First-principles data

## orthorhombic AlMgCa in Imma, (121)-oriented surface
r2SCAN meta-GGA results
E_vac − EF: 3.25 eV

## Zr2CSe MAX phase, (0001)-oriented surface
r2SCAN+rVV10 results
E_vac − EF: 5.08 eV